Simulation summary

According to optB88-vdW//rev-vdW-DF2, IrF₆(ads) → IrF₅(ads) + F(ads) on IrAl(110) with mixed Al/Ir termination (remark: this method puts whole depositions too far uphill; the surface itself rearranges) has a reaction energy with each species adsorbed separately of -2.06 eV.